| compound | symmetry | case | functional | remark | result |
|---|---|---|---|---|---|
| bare Rh(111) | - | band of the rock of CH3 bonded to Al and Rh (the higher in wavenumber of 2 such; one mode per cell) at the reacting site before the step Cl* + AlMe2* → AlMe2Cl (earlier: AlMe2Cl monomer dissociates at its bond to Cl), 1.0 nm² cell | r²SCAN+rVV10 | such values missed their lab check in r2SCAN+rVV10 | ν̃_harm 725 cm^-1; harmonic wavenumber after deuteration (H → D) 546 cm^-1 |
| Q³ α-cristobalite SiO₂(101) surface (4.9 SiOH nm⁻²) | - | band of the O-H stretch of hydrogen-bonded OH bonded to Si (one mode per cell) at the reacting site after the step B-O-H* + HfCl4 → B-O-HfCl3* + HCl (earlier: BCl3 binds at O-H and loses Cl as HCl, then H2O replaces the grafted group's Cl with OH, releasing HCl (twice)), slab model with a cell area of 1.6 nm² | DFT (PBEsol) | such values missed their lab check in r2SCAN+rVV10; the product may have lower forms | ν̃_harm 3097 cm^-1 |
| clean Ru(0001) | - | band of the antisymmetric C-H stretch of CH2 bonded to C and Zn (mixed with the antisymmetric C-H stretch of CH3 bonded to C; one mode per cell) at the reacting site after the step ZnEt2 → ZnEt* + Et*, slab model with a cell area of 1.0 nm² | rev-vdW-DF2 | such values missed their lab check in r2SCAN+rVV10; the product may have lower forms | ν̃_harm 2990 cm^-1 |
| Si | - | defect pair of an interstitial Li atom and a substitutional Pt atom, charge 0, Cs but nearly C3v symmetry, local vibrational mode: the only one | RPBE at r²SCAN's lattice | the ground state's spin is unsure; may depend on the cell's size and k-points | ν_harm 522 cm^-1 |
| MgO | Fm-3m | B on Mg's site next to Sc on Mg's site, charge 0, C1 symmetry, local vibrational mode: the 2nd highest of 2, an asymmetric O-B-O stretch | PBEsol at r²SCAN's lattice | its lab check passed, but had no case like this | ν_harm 772 cm^-1 |
| β-Ga2O3 | C2/m | In on Ga's site next to Si on Ga's site, charge +1, at a 6-fold site of Ga and a 4-fold site of Ga, C1 symmetry, local vibrational mode: the 4th highest of 4, mostly of atoms other than the defect's Si | DFT (r2SCAN) | its lab check passed, but had no case like this; may lie within the host's longitudinal optical band | ν_harm 836 cm^-1; harmonic frequency with the defect's ²⁸Si replaced by ³⁰Si 834 cm^-1 |
| AlN(101̄0) fully covered with Al–NH₂ and N–H groups (one adsorbate per top-layer Al or N) | - | band of the N-H stretch of weakly hydrogen-bonded NH bonded to three Al (one mode per cell) at the reacting site before the step N-H* + N-Hf(NH2)3* → (N)2Hf(NH2)2* + NH3 (earlier: HfCl4 binds at N-H and loses Cl as HCl, then NH3 replaces the grafted group's Cl with NH2, releasing HCl (three times)), slab model with a cell area of 0.9 nm² | DFT (PBEsol) | another conformer than in r2SCAN+rVV10 | ν̃_harm 3268 cm^-1 |
| bare Cu(100) | - | band of the umbrella of CH3 bonded to Si (3 modes per cell) at the reacting site after the step SiMe3(NMe2) → SiMe3* + NMe2*, 1.0 nm² cell | r²SCAN+rVV10 | such values missed their lab check in r2SCAN+rVV10; the product may have lower forms | harmonic vibrational frequency (intensity-weighted average) 1250 cm^-1; harmonic wavenumber after deuteration (H → D) 973 cm^-1 |
| 3C-SiC | - | defect pair of an interstitial H atom and an interstitial H atom, 3C polytype, charge 0, Cs symmetry, local vibrational mode: the 3rd highest of 5, a bend or wag of H across its bond to Si | DFT (r2SCAN) | - | ν_harm 1401 cm^-1; harmonic frequency with both H atoms of the defect replaced by D 1041 cm^-1 |
| amorphous InGaZnO₄ surface model (OH coverage = 6.9 nm⁻²) | - | band of the twist of CH2 bonded to C and O (3 modes per cell) at the reacting site after the step O-H* + Si(OEt)4 → O-Si(OEt)3* + EtOH, slab model with a cell area of 1.2 nm² | DFT (PBEsol) | such values missed their lab check in r2SCAN+rVV10; one small patch, and a learned potential made the glass; the product may have lower forms | harmonic vibrational frequency (intensity-weighted average) 1261 cm^-1 |
| bare (1̄11) surface of monoclinic HfO₂ | - | band of the symmetric N-C stretch of CH3 bonded to N (one mode per cell) at the reacting site after the step SiMe3(NMe2) → SiMe3* + NMe2*, slab model with a cell area of 1.3 nm² | rev-vdW-DF2 | such values missed their lab check in r2SCAN+rVV10; the product may have lower forms | ν̃_harm 857 cm^-1 |
| cubic In₂O₃ | - | defect pair of Si replacing In and Mg replacing In, charge 0, C1 symmetry, local vibrational mode: the 6th highest of 6 found about its light atoms, in a phonon gap | DFT (r2SCAN) | its lab check passed, but had no case like this; the structure may be metastable in r2SCAN; further local modes may be missing; may lie within the host's longitudinal optical band | ν_harm 273 cm^-1; vibrational frequency in the harmonic approximation with magnesium-26 rather than magnesium-24 in the defect center 271 cm^-1 |
| cubic Y₂O₃ | Ia3̄ | defect pair of an O self-interstitial and Si replacing Y, charge -1, C1 symmetry, local vibrational mode: the 2nd highest of 5 found about its light atoms | RPBE at r²SCAN's lattice | its lab check passed, but had no case like this | ν_harm 866 cm^-1 |
| otherwise H-covered Ge(001)-2×1 | - | band of the scissor of BH2 bonded to two Ge (one mode per cell) at the reacting site after the step B2H6(g) → BH3* + BH3(g) (at the two atoms of one dimer (bare Ge and bare Ge)), 2.6 nm² cell | rev-vdW-DF2 | the product may have lower forms | ν̃_harm 1021 cm^-1 |
| hexagonal La₂O₃ | - | defect pair of Si replacing La and N replacing O, charge +2, at a 4-fold site of O, C1 symmetry, local vibrational mode: the 2nd highest of 5, shared by the defect's N and Si | HSE06 at r²SCAN's lattice | its lab check passed, but had no case like this | ν_harm 898 cm^-1 |
| gallium arsenide (GaAs) | - | defect pair of N replacing As and Ga on the As site, charge -2, Cs symmetry, local vibrational mode: the 2nd highest of 3 | PBEsol at r²SCAN's lattice | - | vibrational wavenumber in the harmonic approximation using a cell with 64 sites and a single k point 430 cm^-1 |